Simulation summary

Sr2Mn2O4Se in No. 62 by hybrid DFT (HSE06) => calculated band gap 2.87 eV
Nb3V in No. 225 by DFT (r2SCAN) => calculated band gap 0.00 eV
CsSbCl6 in No. 15 by hybrid DFT (HSE06) => calculated band gap 3.42 eV
NaCa2CrCl8 in No. 10 by hybrid DFT (HSE06) => calculated band gap 3.78 eV
Ca5Ti2N6 in No. 15 by hybrid DFT (HSE06) => calculated band gap 2.79 eV
BaLa2ZnS5 in No. 140 by hybrid DFT (HSE06) => calculated band gap 2.33 eV
Ti3RhPtIn3 in No. 174 by DFT (r2SCAN) => calculated band gap 0.00 eV
Na3MgMn2O6 in No. 1 by hybrid DFT (HSE06) => calculated band gap 2.47 eV
α-Cr2O3 by hybrid DFT (HSE06) => calculated band gap 4.52 eV; vs experimental value: band gap 3.3 eV (crystalline)
FeSO3 in Pnma by hybrid DFT (HSE06) => calculated band gap 3.96 eV
Li2CdMnF6 in No. 146 by r2SCAN+U => calculated band gap 2.97 eV
NaTmS2 in No. 166 by GW (G₀W₀@r2SCAN) (remark: 4f levels left out) => calculated band gap 4.11 eV
PuAgGa in No. 187 by hybrid DFT (HSE06) => calculated band gap 0.00 eV
PtAsP in No. 14 by hybrid DFT (HSE06) => calculated band gap 0.00 eV
SrCe4S8 in No. 12 by hybrid DFT (HSE06) => calculated band gap 1.11 eV
Y2Pt4AgAl3 in No. 115 by DFT (r2SCAN) => calculated band gap 0.00 eV